DFT results

With ωB97M-V/SMD//B3LYP-D4, we obtain for the second transition state in the aqueous cleavage of the Si-Si bond of Si(SiH3)2(OH)-SiH3 (a cluster model of silicon) by water (helped by NH3) (3 further explicit waters, etchant at 1 mol/L, direct path with no adduct; at this point: H transfer) an IAO-derived charge of the silicon center of 1.03 e and a net atomic charge of the leaving Si from IAO population analysis of -0.06 e.
With ωB97M-V/SMD//B3LYP-D4, we obtain for the second transition state in the aqueous cleavage of the Si-Si bond of SiH(SiH3)2-SiH3 (a cluster model of silicon) by F⁻ (1 further explicit water, etchant at 1 mol/L, associative path; at this point: Si-Si breaks) an IAO-derived charge of the silicon center of 0.71 e and a net atomic charge of the leaving Si from IAO population analysis of -0.28 e.
With ωB97M-V/SMD//B3LYP-D4, we obtain for the third transition state in the aqueous cleavage of the Si-Si bond of SiH2-Si on an edge of a ten-atom cage cut from silicon and capped with H, as on a (100) face (a cluster model of silicon) by F⁻ with NH4⁺ (3 further explicit waters, etchant at 1 mol/L, its parts already together, associative path; at this point: Si-O forms and H transfer) an IAO-derived charge of the silicon center of 0.94 e, a net atomic charge of the leaving Si from IAO population analysis of -0.21 e and a Wiberg index for the partially formed Si-O bond of 0.41.
With ωB97M-V/SMD//B3LYP-D4, we obtain for the third transition state in the aqueous cleavage of the Si-Ge bond of SiH2(OH)-GeH3 (a cluster model of SiGe) by F⁻ with NH4⁺ (3 further explicit waters, etchant at 1 mol/L, its parts already together, associative path; at this point: H transfer) an IAO-derived charge of the silicon center of 1.43 e and a net atomic charge of the leaving Ge from IAO population analysis of -0.15 e.
With ωB97M-V/SMD//B3LYP-D4, we obtain for the third transition state in the aqueous cleavage of the Si-Si bond of Si(OH)3-SiH2F (a cluster model of silicon) by water (3 further explicit waters, in pure water, associative path; at this point: 3 H transfers) an IAO-derived charge of the silicon center of 1.94 e and a net atomic charge of the leaving Si from IAO population analysis of 0.45 e.
With ωB97M-V/SMD//B3LYP-D4, we obtain for the third transition state in the aqueous oxidation of the Si-As bond of SiH2(OH)-AsH2 (a cluster model of arsenic-doped silicon) by H2O2 with F⁻ (3 further explicit waters, etchant at 1 mol/L, its parts already together, multistep oxidation; at this point: As-O forms, O-O breaks and 2 H transfers) an IAO-derived charge of the silicon center of 1.45 e and a net atomic charge of the leaving As from IAO population analysis of -0.65 e.
With ωB97M-V/SMD//B3LYP-D4, we obtain for the third transition state in the aqueous cleavage of the Si-Si bond of SiH(OSiH3)(SiH3)-SiH3 (a cluster model of silicon's native oxide) by HF2⁻ with NH4⁺ (3 further explicit waters, etchant at 1 mol/L, its parts already together, associative path; at this point: Si-F forms and 3 H transfers) an IAO-derived charge of the silicon center of 1.27 e, a net atomic charge of the leaving Si from IAO population analysis of -0.11 e and a Wiberg index for the partially formed Si-F bond of 0.11.